Simulation summary

| formula | space group | theory | result |
|---|---|---|---|
| ordered In₀.₈Al₀.₂As | R3m | PET-MAD-S 1.6 (machine-learned potential) | stiffness matrix element C44 23.63 GPa |
| CoRh | P6̄m2 | PET-OMat-S (machine-learned potential) | stiffness matrix element C44 90.16 GPa |
| CoCu₂Ni₂ | I4/mmm | EAM (force field) | stiffness matrix element C44 105.5 GPa; VRH Poisson's ratio 0.297; speed of sound (longitudinal, polycrystalline) 5.304 km/s; S-wave velocity of the polycrystalline material 2.851 km/s; Debye temperature from elastic constants 422.5 K |
| C₃HfNbTa | I4mm | MACE-MPA-0 (machine-learned potential) | stiffness matrix element C44 185.7 GPa; VRH Poisson's ratio 0.230; speed of sound (longitudinal, polycrystalline) 7.241 km/s; S-wave velocity of the polycrystalline material 4.287 km/s; Debye temperature from elastic constants 623.1 K |
| CoFeNi | I4mm | EAM (force field) | stiffness matrix element C44 109.3 GPa |
| ordered Hf₀.₅Zr₀.₅N | P4/mmm | SevenNet-0 (machine-learned potential) | stiffness matrix element C44 73.30 GPa; VRH Poisson's ratio 0.337; speed of sound (longitudinal, polycrystalline) 6.241 km/s; S-wave velocity of the polycrystalline material 3.093 km/s; Debye temperature from elastic constants 451.5 K |
| CaO₈SrW₂ | I4̄ | SevenNet-l3i5 (machine-learned potential) | stiffness matrix element C44 22.90 GPa; VRH Poisson's ratio 0.323; speed of sound (longitudinal, polycrystalline) 4.096 km/s; S-wave velocity of the polycrystalline material 2.092 km/s; Debye temperature from elastic constants 286.3 K |
| Hf₂N₅Ti₂V | I4mm | SevenNet-0 (machine-learned potential) | stiffness matrix element C44 66.54 GPa; VRH Poisson's ratio 0.334 |
| RuCoSi2 | P4/mmm | SevenNet-0 (machine-learned potential) | stiffness matrix element C44 47.56 GPa; VRH Poisson's ratio 0.402; speed of sound (longitudinal, polycrystalline) 5.903 km/s; S-wave velocity of the polycrystalline material 2.394 km/s; Debye temperature from elastic constants 354.1 K |
| AsGa₂In₃P₄ | R3m | PET-OMAD-S (machine-learned potential) | stiffness matrix element C44 28.67 GPa; VRH Poisson's ratio 0.290; empirically estimated Vickers hardness 4.905 GPa; speed of sound (longitudinal, polycrystalline) 4.800 km/s; S-wave velocity of the polycrystalline material 2.612 km/s; Debye temperature from elastic constants 301.6 K |
| Hf₂S₅SeZr | P3m1 | MACE-MPA-0+D3(BJ) (machine-learned potential) | stiffness matrix element C44 7.32 GPa; VRH Poisson's ratio 0.259 |
| CrFeTe₂ | P3̄m1 | SevenNet-0 (machine-learned potential) | stiffness matrix element C44 19.45 GPa; VRH Poisson's ratio 0.308; speed of sound (longitudinal, polycrystalline) 2.593 km/s; S-wave velocity of the polycrystalline material 1.366 km/s; Debye temperature from elastic constants 166.8 K |
| Ga₂In₂PSb₃ | R3m | PET-OMat-S (machine-learned potential) | stiffness matrix element C44 20.76 GPa |
| LuTaO4 | I41/amd | DFT (PBE) | stiffness matrix element C44 16.97 GPa; maximum zone-centre phonon frequency ω_max of the modelled cell 909.2 cm-1; VRH Poisson's ratio 0.378; speed of sound (longitudinal, polycrystalline) 4.743 km/s; S-wave velocity of the polycrystalline material 2.098 km/s; Debye temperature from elastic constants 290.3 K |
| Cd4MgZnSe2Te4 | P3m1 | PET-OMAD-S (machine-learned potential) | stiffness matrix element C44 12.96 GPa; maximum zone-centre phonon frequency ω_max of the modelled cell 283.6 cm-1; ΔH_mix relative to Cd₂ZnSeTe₂ (P3m1) and Cd₂MgSeTe₂ (P3m1) -19.78 meV/atom |
| HfN₂W | P6̄ | SevenNet-0 (machine-learned potential) | stiffness matrix element C44 52.63 GPa; VRH Poisson's ratio 0.406; speed of sound (longitudinal, polycrystalline) 4.751 km/s; S-wave velocity of the polycrystalline material 1.887 km/s; Debye temperature from elastic constants 281.8 K |